We ran r2SCAN on HSE06 geometries on F on O's site next to F on O's site in cubic Y2O3 (space group Ia-3) (charge +1, spin 1/2, about C1 symmetry, nucleus: F with 4 Y at 2.28 to 2.49 Å, part of the defect, 2.32 Å from the atom with the most spin) (remark: this charge is never the stable one; in a test radical the isotropic part was over 25% off the all-electron value) and found that its a$_{iso}$(¹⁹F) is 226 MHz and its anisotropic ¹⁹F hyperfine constant b (A∥ = a + 2b) is 30.2 MHz.